First-principles data

Within r2SCAN+rVV10, monoclinic SbTeSe3 (space group P21/m) is found to have a calculated electronic band gap E_g with SOC included of 0.00 eV.

cubic AuCr2Se4 (space group Fd-3m) was studied in r2SCAN meta-GGA, where its calculated electronic band gap E_g with SOC included equals 0.00 eV.